crystal; space group; case; method; remark; result
CaTiAs2O8; C2/m; on the lattice of CaTiP2O8; sX-LDA; -; theoretical E_g (direct) 4.055 eV
Ca3MnN3; Cmcm; -; DFT-r2SCAN; not the ground state; largest on-site spin moment 1.800 μ_B